First-principles data

SOGGA11 run on Y6CoBiSb in P-6 finished: DOS within ~0.4 eV of EF = 1.196 states/eV per atom, ΔH_mix relative to Y6CoBi2 (P-62m) and Y6CoSb2 (P-62m) = -0.226 meV atom⁻¹
revTPSS run on hexagonal Ag2Au in P-62m finished: DOS within ~0.4 eV of EF = 0.276 states/eV per atom
r2SCAN run on rhombohedral Sn2Si5C6Ge in R3m, boron on the carbon site (BC) (site 6 of 6), x_B = 5.56% finished: DOS within ~0.4 eV of EF = 0.070 states/eV per atom
r2SCAN+SOC run on orthorhombic SnAu2Ca5 in Fmmm, neutral vacancy on the tin sublattice (VSn), 32-atom supercell finished: DOS within ~0.4 eV of EF = 0.634 states/eV per atom
HSE06 run on orthorhombic AlAu2Sr2 in Fdd2 finished: DOS within ~0.4 eV of EF = 0.493 states/eV per atom
r2SCAN+SOC run on Nb3WMo4 in P4/mmm, V substituting for W, 1 in 4 finished: DOS within ~0.4 eV of EF = 0.585 states/eV per atom
r2SCAN-L run on monoclinic WYO4 in C2/c finished: DOS within ~0.4 eV of EF = 0.451 states/eV per atom
r2SCAN run on La4Te7 in Cmm2, neutral Te vacancy (5-fold site), 33-atom cell finished: DOS within ~0.4 eV of EF = 0.275 states/eV per atom
HSE06 run on tetragonal IrRuO4 in I41md, neutral vacancy on the ruthenium sublattice (VRu), 24-atom supercell finished: DOS within ~0.4 eV of EF = 0.265 states/eV per atom
HSEsol run on monoclinic CuSc2Se in P21/m finished: DOS within ~0.4 eV of EF = 0.466 states/eV per atom
r2SCAN run on orthorhombic Ru2WNbTa2 in Cmmm finished: DOS within ~0.4 eV of EF = 0.697 states/eV per atom
LDA run on RhHg2 in P4/mmm, neutral Rh vacancy, 24-atom cell finished: DOS within ~0.4 eV of EF = 0.422 states/eV per atom
HSE12s run on triclinic RhY3Ge3 in P-1, arsenic on the germanium site (AsGe) (next to 1 Ge, 3 Rh and 5 Y), 1/12 substitution finished: DOS within ~0.4 eV of EF = 0.429 states/eV per atom
optPBE-vdW run on tetragonal GaAg3Pd12 in P4/mmm finished: DOS within ~0.4 eV of EF = 0.937 states/eV per atom
HISS run on hexagonal In3Rh2Sc3 in P-62m, silver on the rhodium site (AgRh), 1/6 substitution finished: DOS within ~0.4 eV of EF = 0.428 states/eV per atom
HSE06 run on tetragonal Cu4Au2Pt in I4/mmm finished: DOS within ~0.4 eV of EF = 0.235 states/eV per atom
WC run on monoclinic MnCrV3 in C2/c, copper on the manganese site (Cu(Mn)), 1/6 substitution finished: DOS within ~0.4 eV of EF = 0.768 states/eV per atom
PBEsol run on MgSc3S in Pm-3m finished: DOS within ~0.4 eV of EF = 0.871 states/eV per atom, isotropic shear modulus μ (Hill approximation) = 49.15 GPa, Young's modulus E in the Hill approximation = 120.5 GPa, elastic modulus C11 = 176.1 GPa, elastic modulus C12 = 21.59 GPa, elastic modulus C44 = 36.02 GPa
optB86b-vdW run on C15 NbCo2 in Fd-3m finished: DOS within ~0.4 eV of EF = 1.544 states/eV per atom
OFR2 run on 1T-PtSe2 in P-3m1 finished: DOS within ~0.4 eV of EF = 0.246 states/eV per atom
vdW-DF2 run on rhombohedral Ag6Au8Pt in R-3 finished: DOS within ~0.4 eV of EF = 0.270 states/eV per atom
BEEF-vdW run on hexagonal Ni2ScSi in P63/mmc, neutral silicon-on-nickel antisite (SiNi), 32-atom supercell finished: DOS within ~0.4 eV of EF = 0.508 states/eV per atom
PBEsol run on SnGe2SiC2 in P1 finished: DOS within ~0.4 eV of EF = 0.188 states/eV per atom, ΔH_mix relative to Ge3SiC2 (Cm) and Sn3SiC2 (Cm) = 31.68 meV atom⁻¹
HSE06 run on tetragonal InZn4Ba2Ge3 in P-4m2, neutral vacancy on the germanium sublattice (VGe) (4-fold site), 30-atom supercell finished: DOS within ~0.4 eV of EF = 0.260 states/eV per atom
GFN1-xTB (tight binding) run on monoclinic Ge7Si3C4 in Cm, neutral germanium self-interstitial (Ge(i)), 42-atom supercell finished: DOS within ~0.4 eV of EF = 0.176 states/eV per atom
HSE06 run on Sc4BiTe3 in I4/mmm, Mn substituting for Bi, 1 in 4 finished: DOS within ~0.4 eV of EF = 0.385 states/eV per atom
BEEF-vdW run on orthorhombic ZnNi2Y in Pmma finished: DOS within ~0.4 eV of EF = 0.707 states/eV per atom
r2SCAN+SOC run on hexagonal Pb3Zr5Sb in P63/mcm, magnesium on the lead site (MgPb), 1/12 substitution finished: DOS within ~0.4 eV of EF = 0.564 states/eV per atom
HSE06 run on Ni2InO4 in I41/amd, Mg substituting for Ni, 1 in 8 (remark: doubtful: the cell isn't fully relaxed) finished: DOS within ~0.4 eV of EF = 0.020 states/eV per atom, net magnetic moment of the simulation cell (spin only) = 10 μ_B, highest spin moment of any atom = 1.728 μ_B
r2SCAN run on monoclinic Y4SiPTeSe in P2/m finished: DOS within ~0.4 eV of EF = 0.256 states/eV per atom, isotropic shear modulus μ (Hill approximation) = 49.18 GPa, Young's modulus E in the Hill approximation = 120.8 GPa, ΔH_mix relative to Y4SiPSe2 (P2/m) and Y4SiPTe2 (P2/m) = 15.27 meV atom⁻¹, Poisson's ratio (Voigt–Reuss–Hill average) = 0.228, polycrystalline longitudinal sound velocity = 5.252 km/s
PBEsol run on orthorhombic VSmO3 in Pnma finished: DOS within ~0.4 eV of EF = 1.720 states/eV per atom, spin polarisation in the vicinity of the Fermi level = 81.14 %, highest spin moment of any atom = 5.350 μ_B
HSE06 run on trigonal Mo3V8Hf in P3m1, tantalum on the vanadium site (Ta(V)) (site 4 of 4), 1/24 substitution finished: DOS within ~0.4 eV of EF = 0.462 states/eV per atom